Within r²SCAN, La2O3 (P-3m1) (A-type structure, in shear on (0001) along [-12-10], other stresses relaxed) (remark: the indices depend on the axes' setting, which may be turned 180° about c from the usual one) is found to have a separation of the lanthanum–oxygen neighbours most extended by the load when sheared to 17.5% strain of 3.330 Å and a separation of the lanthanum–oxygen neighbours most extended by the load when sheared to 21% strain of 3.483 Å.